Simulation summary

* (La, V) co-doped monoclinic Hf$_{0.5}$Zr$_{0.5}$O$_{2}$ (P21/c) with 9.38% La and 9.38% V on the cation sites, stress-free, Hf$_{13}$Zr$_{13}$La$_{3}$V$_{3}$O$_{64}$ SQS supercell, one configuration: DFT-PBEsol (remark: not checked against measurements) shortest edge of the pseudocubic cell 5.138 Å, middle edge of the pseudocubic cell 5.192 Å, longest edge of the pseudocubic cell 5.370 Å
* OH/H-terminated Ge(100)-(2×1) (one of each per dimer, all OH on one side of the row), etch step (*Ge)2(*GeH)Ge(OH) + HCl(g) → (*Ge)(*GeH)GeCl(OH) + *GeH (HCl breaking the Ge-Ge back bond), the Ge whose 2.45 Å bond is severed, initially bonded to O (1.80 Å) and Ge (2.44, 2.45, 2.52 Å), simulation cell of 1.28 nm²: r2SCAN+rVV10 (remark: a proton is already shared or passed in the adsorbed state; the saddle covers only a later part of the step) zero-point correction to the activation barrier (from the adsorbed state) -0.20 eV
* the reaction Ni(acac)2(g) + 6 (CH3)2NNH2(g) → Ni(s) + 3 C2H2(g) + 12 HCN(g) + 4 CO(g) + 22 H2(g), acac: acetylacetonate: rev-vdW-DF2 (remark: this method missed its lab check, putting depositions too far uphill) electronic reaction energy 31.55 eV, reaction free energy with each gas at 1 bar (200 °C) 2.70 eV, reaction free energy with each gas at 1 bar (300 °C) -2.07 eV, reaction free energy with each gas at 1 bar (400 °C) -6.89 eV
* the gas-phase addition Mo((CH3)3CN)2(N(CH3)2)2 + CH3OH → Mo((CH3)3CNH)((CH3)3CN)(N(CH3)2)2(CH3O): transition-state theory with Eckart tunneling on PBE0-D3(BJ)//ωB97X-D3(BJ) (remark: not checked against measurements; may be far slower at low pressure) log10 of the rate constant in cm³ molecule⁻¹ s⁻¹ (100 °C, high-pressure limit) -21.9, log10 of the rate constant in cm³ molecule⁻¹ s⁻¹ (200 °C, high-pressure limit) -20.7, log10 of the rate constant in cm³ molecule⁻¹ s⁻¹ (300 °C, high-pressure limit) -19.8, log10 of the rate constant in cm³ molecule⁻¹ s⁻¹ (400 °C, high-pressure limit) -19.1
* α-aluminum oxide, substitutional gallium impurity at the aluminum site neighboring a substitutional hafnium impurity at the aluminum site, most stable configuration of each charge state: DD-r2SCAN (remark: not checked against measurements) transition level above valence band (+1/-1) 7.52 eV, pressure coefficient of the transition level's height above the valence band (+1/-1) 26 meV/GPa, pressure coefficient of the transition level's depth below the conduction band (+1/-1) 24 meV/GPa
* splitting of adsorbed SiBr$_{2}$ into adsorbed SiBr and one bromine adatom on Si-terminated NbSi$_{2}$(10$\bar{1}$2) with silicon predeposited at an areal density of 15.6 atoms/nm², lateral cell area: 1.53 nm²: harmonic transition-state theory on r2SCAN+rVV10//rev-vdW-DF2 (remark: the same calculation in rev-vdW-DF2 missed its lab check on clean surfaces' barriers; the surface itself rearranges; an adsorbed state may be short-lived; the layer has a lower arrangement that the search missed; the layer is metastable) log10 of the forward rate constant in s⁻¹ (200 °C) 8.0, log10 of the forward rate constant in s⁻¹ (300 °C) 8.8, log10 of the forward rate constant in s⁻¹ (400 °C) 9.4
* amorphous 2:1:3 indium-gallium-zinc oxide, Zn atom (bonded to 4 O; 3.78 Å from the defect) at an O vacancy holding two H (charge 0; as two H on metals; the missing O was bonded to 3 In and 1 Zn; nearest metals In at 2.0 Å, Zn at 2.3 Å, In at 2.5 Å, In at 2.5 Å and Zn at 2.6 Å): HSE06 on r2SCAN geometries (remark: such values missed their lab check; a learned potential made the glass) quadrupole coupling C_Q of ⁶⁷Zn -17.7 MHz
* amorphous In-Zn mixed oxide with a molar In-to-Zn ratio of 1:3, In atom (neighbours O at 2.08, 2.13, 2.18 and 2.29 Å; H at 1.81 Å; nearest metal In at 3.09 Å; 1.81 Å from the defect) at an O vacancy holding one H (charge +1; as H on metal; the missing O was bonded to 3 In and 1 Zn; nearest metals In at 2.0 Å, In at 2.3 Å, Zn at 2.6 Å, In at 2.7 Å and In at 3.6 Å): DFT-r2SCAN (remark: such values missed their lab check, which had only other elements; a learned potential made the glass; the sign means little, as η is near 1) quadrupole coupling C_Q of ¹¹⁵In -195 MHz, field-gradient asymmetry η 0.88
* amorphous 4:2:3 indium-gallium-zinc oxide, O atom (of a hydroxyl; neighbours Ga at 1.89 Å (which has 5 O), Zn at 1.93 Å (4 O); H at 0.995 Å; 0.99 Å from the defect) at interstitial H (charge +1; as a hydroxyl; nearest metals Ga at 2.3 Å, Zn at 2.4 Å, Ga at 2.8 Å, In at 3.1 Å and Zn at 3.2 Å): r2SCAN with half a core hole (remark: such values missed their lab check; a learned potential made the glass) shift of the onset of the O K-edge absorption (relative to the same atom without the defect) 1.49 eV, shift of the centroid of the O K-edge absorption (relative to the same atom without the defect) 1.06 eV
* ($\bar{1}$11)-oriented hydroxylated monoclinic HfO$_{2}$ with 2.3 terminal OH per nm² and 2.3 bridging OH per nm², one impact of a neutral 25 eV Ar atom, θ$_{i}$ = 0°, b = 0.89 Å from O at −1.8 Å and 1.97 Å from O at −1.3 Å relative to the top, T$_{slab}$ = 0 K, depth positive below the host's top atom and negative above: r2SCAN molecular dynamics (remark: the total energy wasn't well conserved; one trajectory, not a mean) kinetic energy of the slab (at 37.8 fs) 9.22 eV, kinetic energy of the slab (at 52.5 fs) 8.19 eV, kinetic energy of the slab (at 94.5 fs) 8.82 eV, kinetic energy of the slab (at 111 fs) 7.98 eV, kinetic energy of the slab (at 127.5 fs) 7.03 eV, kinetic energy of the slab (at 160.5 fs) 8.69 eV
* amorphous Ga-Zn mixed oxide with a molar Ga-to-Zn ratio of 2:1, O atom (bonded to 3 Ga; 2.82 Å from the defect) at an O vacancy with one H 3.6 Å away (charge -1; as H on metal; the missing O was bonded to 2 Ga and 1 Zn; the metals nearest to the vacant site are Ga at 1.5 Å, Ga at 1.6 Å, Zn at 2.1 Å, Ga at 3.2 Å and Ga at 3.2 Å): DFT-r2SCAN (remark: not checked against measurements; a learned potential made the glass; metals trap two of the electrons; includes a lasting rearrangement of the glass; without the cell's charged background, about 0.2 eV higher per unit of positive charge; with the core hole its sign may differ) initial-state O 1s binding-energy shift (relative to its element's mean in the defect-free film) 0.59 eV, initial-state O 1s binding-energy shift (relative to the same atom without the defect) -0.11 eV
* clean bixbyite In$_{2}$O$_{3}$(111) surface, reacted HCl (split into Cl (on In) and H (on O)), adsorption density 0.56 nm⁻²: r2SCAN on r2SCAN+rVV10 geometries (remark: other products may be lower) shift of the vacuum level by the adsorbate (relative to the adsorbate-free surface) -0.04 eV
* amorphous In-Ga-Zn oxide (In:Ga:Zn = 1:4:1), O atom (neighbours Ga at 1.81 Å (which has 4 O), Ga at 1.89 Å (6 O), Zn at 2.05 Å (5 O)), defect-free, quenched sample 8, 1 eV broadening, energy scale calibrated to ZnO's measured peak: r2SCAN with half a core hole (remark: such values missed their lab check; a learned potential made the glass) onset of the O K-edge absorption (where the cross-section reaches 0.25 Mb) 532.59 eV, centroid of the O K-edge absorption (over 528 to 548 eV) 539.39 eV, peak energy of the O K-edge absorption (1st of 3 peaks) 534.9 eV, peak energy of the O K-edge absorption (2nd of 3 peaks) 540.8 eV, peak energy of the O K-edge absorption (3rd of 3 peaks) 543.5 eV
* HZO in Pc, vacancy on the hafnium sublattice, net spin moment: 1 μB for charge -1, 0 μB for charge -2: DFT-HSE06 transition level above valence band (-1/-2) 1.90 eV, transition level below conduction band (-1/-2) 3.72 eV
* Pd2Si in P-62m, Sc on Pd's site, the lowest of the inequivalent sites, rich limits set by the pure elements or spontaneous vacancies, ignoring other compounds: DFT-r2SCAN (remark: not checked against measurements) solution energy (Pd-rich, Sc from bulk Sc) -0.84 eV, solution energy (Si-rich, Sc from bulk Sc) -1.88 eV
* one Se atom on free-standing graphene with a divacancy rebuilt as three pentagons and three heptagons, at its landing spot on the sheet: r2SCAN+rVV10 harmonic wavenumber of the guest with the sheet held still (highest mode) 221 cm-1
* amorphous SiO2 with 4.1 OH per nm², band of the Si-O stretch of OH bonded to Si (mixed with the motion of the slab's own bonds; the 2nd highest in wavenumber of 3 such; 3 modes per cell) at the reacting site after the step O-H* + O-Ru(C5H5)* → (O)2Ru* + CpH (earlier: RuCp2 binds at O-H and loses Cp as CpH), 1.5 nm² cell: DFT-PBEsol (remark: not checked against measurements; one small patch, and a learned potential made the glass; the product may have lower forms) infrared intensity (per cell, field normal to the surface) 42 km/mol
* titanium monosilicide in Pnma, vacancy-mediated migration of potassium, replacing silicon, paired with a silicon vacancy, with b < c < a: RPBE on r2SCAN geometries (remark: not checked against measurements; the host rearranges differently round the pair and the lone vacancy; in the lowest pair an atom of Ti has filled the Si vacancy and left its own site empty) solute-vacancy binding energy (positive if they attract) 1.57 eV
* O dangling bond (backed by three Hf) with added H near the interface of amorphous HfO2 on monolayer MoS2, depth in a-HfO$_{2}$ = 1.5 Å, relative to interface 2: HSE06+D3(BJ) (remark: one site in one model; a lower structure may be missing; not checked against measurements) binding energy (positive if bound) relative to interstitial H 5.4 Å into the amorphous HfO2 (Fermi level at mid-gap of monolayer MoS2) 0.41 eV, binding energy (positive if bound) relative to interstitial H 5.4 Å into the amorphous HfO2 (Fermi level at the CBM of monolayer MoS2) 0.41 eV
* Ru(0001)-p(2×2)-O (θ = 1/4, hcp sites), O atom (bonded to S, and to Ru of the surface) of intact adsorbed SO2, adsorption density 0.99 nm⁻²: PBEsol ΔSCF on r2SCAN+rVV10 geometries core-level O 1s binding energy (from the Fermi level, calibrated to one measured line) 530.50 eV
* CuAu-I ordered GaInAs$_{2}$, gold interstitial, atomically ordered alloy, minimum-energy site along the migration pathway: DFT-r2SCAN (remark: a rival form or path lies close; not checked against measurements) relaxation volume (charge +1, Fermi level at the valence band top) 32.6 Å³, relaxation volume (charge +1, Fermi level at the conduction band bottom) 48.0 Å³
* amorphous Ga-Zn mixed oxide with a molar Ga-to-Zn ratio of 5:1, Zn atom (bonded to 4 O; 2.41 Å from the defect) at interstitial H (charge -1; as a hydroxyl; nearest metals Ga at 2.3 Å, Zn at 2.4 Å, Ga at 2.6 Å, Ga at 3.1 Å and Zn at 3.2 Å): DFT-r2SCAN (remark: such values missed their lab check; a learned potential made the glass; metals trap two of the electrons) quadrupole coupling C_Q of ⁶⁷Zn 26.6 MHz, field-gradient asymmetry η 0.86
* dissociation of adsorbed MoO$_{2}$Br$_{2}$ into adsorbed MoO$_{2}$Br and Br on O-covered, Si-terminated tetragonal MoSi$_{2}$(112) (12.1 O nm⁻²), lateral cell area: 1.24 nm²: rev-vdW-DF2 (remark: this method puts whole depositions too far uphill; the surface itself rearranges; the layer rearranges into a higher form than its reference, and a lower one may exist; it may split as it lands; the layer has a lower arrangement that the search missed; may include a further rebuilding of the surface) reaction energy (each species adsorbed separately) -0.20 eV
* (31$\bar{4}$4) twin interface in hcp Ti: DFT-r2SCAN (remark: this method missed its lab check) grain boundary energy 0.816 J/m², excess volume per area 0.07 Å